Simulation summary

Within rev-vdW-DF2, the reaction cyclo[CH(SiH3)CHCHCHCH]* → (Cp)* + SiH3* on Si-terminated C54-TiSi2(111) (remark: this method missed its lab check) is found to have a transition-state energy relative to the adsorbed reactant of 0.38 eV and a transition-state level on the energy profile, with the gas-phase reactant as zero of -0.27 eV. the reaction AlH3(N(CH3)3)* → AlH3* + N(CH3)3* on Al/Ni-terminated NiAl(110) precovered with 6.4 Cl per nm² (periodic surface cell of 0.94 square nanometres) was studied in optB88-vdW//rev-vdW-DF2 (remark: the same calculation in rev-vdW-DF2 missed its lab check on clean surfaces' barriers; the layer rearranges into a higher form than its reference, and a lower one may exist; the search may have missed a lower arrangement of the layer; only an estimate, as no saddle converged), where its transition-state energy relative to the adsorbed reactant equals 1.63 eV. Within rev-vdW-DF2, loss of one I atom from adsorbed Al(CH3)3I to the surface, forming Al(CH3)3* and I*, on Al-terminated Al3Ti(110) (remark: this method missed its lab check; only an estimate, as no saddle converged) is found to have a transition-state energy relative to the adsorbed reactant of 0.16 eV. Within rev-vdW-DF2, the reaction Ti(N(CH3)2)2Cl2* → Ti(N(CH3)2)2Cl* + Cl* on N/Ti-terminated TiN(100) (remark: this method missed its lab check) is found to have a transition-state energy relative to the adsorbed reactant of 1.12 eV and a transition-state level on the energy profile, with the gas-phase reactant as zero of -2.26 eV. Within r2SCAN+rVV10//rev-vdW-DF2, CHOH* → COH* + H* on the Mo/N-terminated β-Mo2N(001) surface (remark: the same calculation in rev-vdW-DF2 missed its lab check; the program warned about an electronic state; only an estimate, as no saddle converged) is found to have a transition-state energy relative to the adsorbed reactant of 0.36 eV. Within r2SCAN+rVV10//rev-vdW-DF2, the reaction Al(Me-amd)(CH3)* → Al(CH3)* + Me-amd* on Ru(10-11) (Me-amd: N,N'-dimethylacetamidinate) (remark: the same calculation in rev-vdW-DF2 missed its lab check) is found to have a transition-state energy relative to the adsorbed reactant of 0.33 eV. cyclo[CH(SiI)CHCHCHCH](ads) → C5H5(ads) + SiI(ads) over Si-terminated CoSi2 (111) was studied in rev-vdW-DF2 (remark: this method missed its lab check), where its transition-state energy relative to the adsorbed reactant equals 0.55 eV. the reaction Ta(CH3O)3(NH)* → Ta(CH3O)3* + NH* on N-terminated ε-TaN(10-11) was studied in rev-vdW-DF2 (remark: this method missed its lab check; the saddle has no imaginary mode on a rigid slab), where its transition-state energy relative to the adsorbed reactant equals 0.55 eV. Within RPBE//rev-vdW-DF2, the decomposition of chemisorbed or physisorbed HCHO to surface-bound CH2 and O on Co/Si-terminated CoSi(100) is found to have a transition-state energy relative to the adsorbed reactant of 0.57 eV and a transition-state level on the energy profile, with the gas-phase reactant as zero of -0.24 eV. the surface reaction SiI(ads) → I(ads) + Si(ads) on Cu(111) was studied in rev-vdW-DF2 (remark: this method missed its lab check; the saddle is mainly another motion than the bond's breaking), where its transition-state energy relative to the adsorbed reactant equals 0.21 eV. Within optB88-vdW//rev-vdW-DF2, CH3CH2OH(ads) → CH3CH2O(ads) + H(ads) on Mo(110) at a Br precoverage of 5.3 nm⁻² (periodic surface cell of 1.12 square nanometres) (remark: the same calculation in rev-vdW-DF2 missed its lab check on clean surfaces' barriers; the layer rearranges into a higher form than its reference, and a lower one may exist) is found to have a transition-state energy relative to the adsorbed reactant of 0.53 eV, an ETS − E(separately adsorbed products) of 1.70 eV and an ETS(covered) − ETS(clean), both relative to the gas phase of 0.40 eV. the reaction Al(CH3CH(CH3)O)(C2H5)2* → Al(C2H5)2* + CH3CH(CH3)O* on Al-terminated γ-TiAl(110) was studied in r2SCAN+rVV10//rev-vdW-DF2 (remark: the same calculation in rev-vdW-DF2 missed its lab check; the slab's lower magnetic state isn't used; a reactant or product has no intact minimum), where its transition-state energy relative to the adsorbed reactant equals 0.89 eV and its transition-state level on the energy profile, with the gas-phase reactant as zero equals -1.40 eV.